V_O-2H complex in a-InGaO with In:Ga = 2:1, site mean
functional: HSE06
remark: a learned potential made the glass; not checked against measurements; only 4 of 8 sites gave a value; in r2SCAN it would probably ionise first at some sites
lowest single-hop energy barrier to rearrangement of two cation-bound H into one cation-bound H and an OH group at net charge 0: 1.31 eV

bare Ru(0001), band of the symmetric Ru-O stretch of O bonded to three Ru (one mode per cell) at the reacting site after the step MoO2Cl2 → MoOCl2* + O*, 1.0 nm² cell
functional: PBEsol
remark: such values missed their lab check in r2SCAN+rVV10; the product may have lower forms
wave number (harmonic): 525 cm⁻¹

amorphous indium gallium zinc oxide with an atomic ratio of In:Ga:Zn = 2:2:1, O atom (bonded to 1 In, 1 Ga and 1 Zn; 3.70 Å from the defect) at interstitial H (charge -1; as H on metal; nearest metals Ga at 1.5 Å, Ga at 2.5 Å, In at 2.6 Å, In at 3.0 Å and In at 3.1 Å)
functional: LAK on r2SCAN geometries
remark: such values missed their lab check; a learned potential made the glass; usually not the lowest form at this charge; includes a lasting rearrangement of the glass
NQCC C_Q for ¹⁷O: 4.63 MHz

the gas-phase dissociative electron attachment e⁻ + CH2SiMe3 → CH3Si(CH)(CH3)2 + H⁻, parent molecule: trimethylsilylmethyl radical
functional: ωB97M-V//ωB97X-D3(BJ)
remark: not checked against measurements
0 K thermochemical limit for the reaction: 3.59 eV